## 12.5 cat.% La-doped tetragonal (P42/nmc) HfO2 with charge-compensating vacancies on 3.12% of the oxygen sites and the dopants filling consecutive cation planes perpendicular to the c axis of the polar phase, variable-cell relaxation to zero stress, Hf28La4O62 supercell
DFT-LDA results
remark: the same calculation in r2SCAN+rVV10 missed its lab check; the tetragonal cell is distorted, and is tetragonal only on average; the cell is held, and may deform if free
mean static permittivity (at fixed strain): 27.5
lowest principal static permittivity (at fixed strain): 25.2
middle principal static permittivity (at fixed strain): 27.1
highest principal static permittivity (at fixed strain): 30.2

## fluorinated wurtzite ZnO(10-10) with 11.9 F per nm², reacted HCl (split into Cl (on Zn) and H (on O)), 0.75 nm⁻² coverage
r²SCAN on r²SCAN+rVV10 geometries results
remark: the surface is metastable, as it has a lower form; other products may be lower
shift of the vacuum level by the adsorbate (relative to the adsorbate-free surface): -0.34 eV